According to BLYP, Ni2NH (P-4m2) (at 4 GPa) has an average electron speed at the Fermi level of 1.688 10⁵ m/s.